DFT results

orthorhombic tridymite (silica) (C222_1), +0.8% biaxial strain in the (010) plane / DSH / calculated band gap 10.59 eV; vs expt.: unstrained SiO2 (quartz, P3121): band gap = 9.0 eV (approximate)